Calculated properties

Co2B2O3Se3 (P3) by r²SCAN+rVV10 -> formation energy -1.39 eV atom⁻¹
OsNbO4 (P-421m) by r²SCAN -> ρ 8.58 g/cc, E_hull (compound itself excluded from the hull) 60 meV/atom, cohesive energy 6.34 eV atom⁻¹, DOS at the Fermi level 0.10 per eV per atom
Ti2AgLiN2S2 (Pmm2), (001) slab by r²SCAN -> specific surface energy 0.36 J/m²
VO (R-3m) by HSE -> formation energy -2.22 eV atom⁻¹ [experiment: VO (Fm-3m): formation enthalpy = -418 kJ/mol (298 K)]